{"compound": "SnAl2BaO6", "space_group": "#123", "system": "on the lattice of BaTi2SnO6", "method": "PBEsol", "computed band gap [eV]": 0.0}
{"compound": "Sn2Cd3SSe4", "space_group": "#160", "method": "HSE06", "computed band gap [eV]": 0.7}
{"compound": "Zn2HgMgSe2S2", "space_group": "#8", "method": "HSE06", "computed band gap [eV]": 1.9}
{"compound": "Ga2In", "space_group": "#139", "system": "+3% uniaxial strain along [100]", "method": "PBEsol", "computed band gap [eV]": 0.0}
{"compound": "Ti3Zr2Ge4", "space_group": "#14", "system": "at 8 GPa", "method": "r²SCAN", "computed band gap [eV]": 0.0}
{"compound": "AuCl3 (gold trichloride)", "space_group": "#14", "system": "-1.5% uniaxial strain along [100]", "method": "GW (G0W0@r2SCAN)", "computed band gap [eV]": 3.6}
{"compound": "SrCF", "space_group": "#12", "method": "PBEsol", "computed band gap [eV]": 3.4}
{"compound": "PuBr3 (plutonium(III) bromide)", "system": "2D form", "method": "PBEsol", "remark": "doubtful", "computed band gap [eV]": 0.0}
{"compound": "Pb2SnTiO6", "space_group": "Fm-3m", "method": "PBEsol", "computed band gap [eV]": 2.5}
{"compound": "Cd2SnS3", "space_group": "C2/c", "method": "r2SCAN+SOC", "computed band gap [eV]": 0.0}
{"compound": "In2Se3S2", "space_group": "Cm", "method": "LDA", "computed band gap [eV]": 0.8}
{"compound": "Cu2GdO4", "space_group": "#88", "method": "HSE06", "computed band gap [eV]": 0.0}